At the r2SCAN+rVV10 level, BaCa<sub>3</sub>Se<sub>4</sub> [P6<sub>3</sub>/mmc] shows an average Bader charge of Ba of 1.39 e, an average Bader charge of Ca of 1.51 e and an average Bader charge of Se of -1.48 e.

According to r2SCAN+rVV10, Sc(NH<sub>3</sub>)<sub>2</sub>Br<sub>3</sub> [P-1] has an average Bader charge of Sc of 1.99 e, an average Bader charge of N of -1.24 e, an average Bader charge of H of 0.43 e and an average Bader charge of Br of -0.69 e.

According to r2SCAN, CrGa<sub>12</sub>Al<sub>6</sub> [P-1] has an average Bader charge of Cr of 0.14 e, an average Bader charge of Ga of -0.44 e and an average Bader charge of Al of 0.85 e.

At the r2SCAN level, Ag6ZnAl [P4/mmm] shows an average Bader charge of Ag of -0.22 e, an average Bader charge of Zn of 0.32 e and an average Bader charge of Al of 1.01 e.

According to r2SCAN, BaAg<sub>2</sub>InGe [Imm2] has an average Bader charge of Ba of 1.28 e, an average Bader charge of Ag of -0.37 e, an average Bader charge of In of 0.15 e and an average Bader charge of Ge of -0.69 e.

At the r2SCAN level, BaCo<sub>2</sub>Ge<sub>2</sub> [I4/mmm] shows an average Bader charge of Ba of 1.28 e, an average Bader charge of Co of -0.09 e and an average Bader charge of Ge of -0.55 e.

At the r2SCAN level, NaLi<sub>3</sub>MnN<sub>3</sub> [R-3] shows an average Bader charge of Na of 0.85 e, an average Bader charge of Li of 0.86 e, an average Bader charge of Mn of 1.24 e and an average Bader charge of N of -1.56 e.

According to r2SCAN+rVV10, lead monoselenide (PbSe) [Cm] has an average Bader charge of Pb of 0.88 e and an average Bader charge of Se of -0.88 e.

According to r2SCAN+rVV10, Cs<sub>4</sub>Zr<sub>6</sub>BBr<sub>17</sub> [P-42<sub>1</sub>m] has an average Bader charge of Cs of 0.86 e, an average Bader charge of Zr of 1.79 e, an average Bader charge of B of -2.38 e and an average Bader charge of Br of -0.69 e.

According to r2SCAN, Fe4ZnGe [C2/m] has an average Bader charge of Fe of 0.09 e, an average Bader charge of Zn of 0.02 e and an average Bader charge of Ge of -0.36 e.

At the r2SCAN level, YNiRu<sub>2</sub>B [P4/mmm] shows an average Bader charge of Y of 1.66 e, an average Bader charge of Ni of -0.22 e, an average Bader charge of Ru of -0.52 e and an average Bader charge of B of -0.40 e.

According to r2SCAN+rVV10, Cs3AuTe2 [R-3c] has an average Bader charge of Cs of 0.77 e, an average Bader charge of Au of -0.48 e and an average Bader charge of Te of -0.91 e.

According to r2SCAN+U, BaSr<sub>2</sub>Y<sub>2</sub>Cu<sub>2</sub>PtO<sub>10</sub> [Cm] has an average Bader charge of Ba of 1.57 e, an average Bader charge of Sr of 1.63 e, an average Bader charge of Y of 2.20 e, an average Bader charge of Cu of 1.06 e, an average Bader charge of Pt of 1.44 e and an average Bader charge of O of -1.28 e.

According to r2SCAN, Mg<sub>3</sub>Pd<sub>12</sub>Zn [P4/mmm] has an average Bader charge of Mg of 1.62 e, an average Bader charge of Pd of -0.45 e and an average Bader charge of Zn of 0.58 e.

At the r2SCAN level, Sr<sub>4</sub>Ag<sub>3</sub>Al [Pmm2] shows an average Bader charge of Sr of 1.27 e, an average Bader charge of Ag of -1.40 e and an average Bader charge of Al of -0.88 e.

According to r2SCAN+rVV10, C<sub>9</sub>H<sub>9</sub>ClO<sub>3</sub> [P2<sub>1</sub>] has an average Bader charge of C of 0.30 e, an average Bader charge of H of 0.13 e, an average Bader charge of O of -1.21 e and an average Bader charge of Cl of -0.28 e.

At the r2SCAN+rVV10 level, C<sub>2</sub>H<sub>6</sub>N<sub>4</sub>O [P2<sub>1</sub>/c] shows an average Bader charge of C of 1.86 e, an average Bader charge of H of 0.50 e, an average Bader charge of O of -1.29 e and an average Bader charge of N of -1.35 e.

According to r2SCAN, Ca3CuZn3 [C2/m] has an average Bader charge of Ca of 1.32 e, an average Bader charge of Cu of -0.84 e and an average Bader charge of Zn of -1.04 e.

At the r2SCAN+rVV10 level, Rb2Mg3GeP4 [C222] shows an average Bader charge of Rb of 0.80 e, an average Bader charge of Mg of 1.61 e, an average Bader charge of Ge of 0.57 e and an average Bader charge of P of -1.75 e.

According to r2SCAN+rVV10, C<sub>12</sub>H<sub>16</sub>O<sub>6</sub> [P-1] has an average Bader charge of C of 0.51 e, an average Bader charge of H of 0.06 e and an average Bader charge of O of -1.18 e.

At the r2SCAN+rVV10 level, C<sub>14</sub>H<sub>10</sub>F<sub>6</sub>N<sub>6</sub> [C2/c] shows an average Bader charge of C of 0.64 e, an average Bader charge of H of 0.09 e, an average Bader charge of N of -0.96 e and an average Bader charge of F of -0.67 e.

According to r2SCAN, Sc5Mg2Ir2In [P4/mbm] has an average Bader charge of Sc of 1.41 e, an average Bader charge of Mg of 0.61 e, an average Bader charge of Ir of -3.15 e and an average Bader charge of In of -1.99 e.

At the r2SCAN level, silver chromium diselenide (AgCrSe<sub>2</sub>) [P6<sub>3</sub>/mmc] shows an average Bader charge of Ag of 0.27 e, an average Bader charge of Cr of 1.28 e and an average Bader charge of Se of -0.78 e.

At the r2SCAN+rVV10 level, C<sub>2</sub>H<sub>5</sub>NS [P2<sub>1</sub>/c] shows an average Bader charge of C of 0.15 e, an average Bader charge of H of 0.22 e, an average Bader charge of N of -1.31 e and an average Bader charge of S of -0.11 e.